Simulation summary

rhombohedral AgI$_3$Mg (R-3) | DFT-PBEsol | elastic Debye temperature 116.2 K
trigonal As$_2$CaCo$_2$ (P-3m1) | PET-OMat-S (machine-learned potential) | lowest optical phonon at the zone centre (negative if imaginary) 90.49 cm⁻¹
monoclinic Au$_2$BiIn (Pm), pressurized to 8 GPa | HSEsol (remark: doubtful: it relaxed to a cell whose proportions differ from the given one's by over 8%) | calculated band gap 0.00 eV
trigonal Au$_3$CsSe$_2$ (P-3m1) | r²SCAN50 | calculated smallest direct gap 5.729 eV